| Compound | Symmetry | Functional | Result |
|---|---|---|---|
| WSe3 (tungsten triselenide) | P21/c | PET-OMAD-S (machine-learned potential) | bulk modulus B 57 GPa |
| ordered MgSn0.5Ge0.5O3 | R3 | MACE-MPA-0 (machine-learned potential) | modulus of rigidity (Hill average) 80.55 GPa; E_Hill 205.0 GPa; C11 297.1 GPa; C12 119.9 GPa; C13 75.02 GPa; C33 235.1 GPa |